Simulation summary

transition-state theory on r2SCAN+rVV10 run on GeSe2 in the amorphous state, reaction Se-Se + CH3OH → Se-OCH3 + H-Se of one molecule with one Se-Se bond, at one 2.38 Å bond picked for a low transition state, with the attacked Se bonded to 1 Ge and 1 Se, and the leaving Se to 1 Ge and 1 Se at an angle of 96° to the bond (remark: not checked against measurements; a learned potential made the glass; a higher saddle may lie on the way; counted from a lower form of the glass; no tunnelling or back reaction) finished: log10 of the rate in s⁻¹, normalized per bond, at the equilibrium gas loading for 1 bar and 400 °C = -5.6, log10 of the rate in s⁻¹, normalized per bond, at the equilibrium gas loading for 1 bar and 900 °C = -1.2
transition-state theory on r2SCAN+rVV10 run on InGaZnO4 in the amorphous state, reaction Ga-O + H2O → Ga-OH + H-O of one molecule with one Ga-O bond, attack on Ga with 5 O ligands, at one bond of length 1.91 Å selected for a low TS, leaving O attached to 2 Ga and 1 In at 104° and 105° relative to the bond (remark: not checked against measurements; a learned potential made the glass; other bonds change too; may be several orders of magnitude too high; the search is unsure in glasses with a metal; a higher saddle may lie on the way; no tunnelling or back reaction) finished: log10 of the rate in s⁻¹, normalized per bond, at the equilibrium gas loading for 1 bar and 25 °C = -2.1
transition-state theory on r2SCAN+rVV10 run on Al3O3N in the amorphous state, reaction Al-O + NH3 → Al-NH2 + H-O of one molecule with one Al-O bond, for a single 1.98 Å bond selected for its low transition-state energy, attacked Al coordinated by 4 O and 1 N, leaving O by 3 Al at 89° and 138° to that bond (remark: not checked against measurements; a learned potential made the glass; other bonds change too; may be several orders of magnitude too high; the search is unsure in glasses with a metal; rough, as the saddle's unstable mode wasn't resolved; the attacked bond doesn't fully break; a higher saddle may lie on the way; no tunnelling or back reaction) finished: log10 of the rate in s⁻¹, normalized per bond, at the equilibrium gas loading for 1 bar and 25 °C = -13.3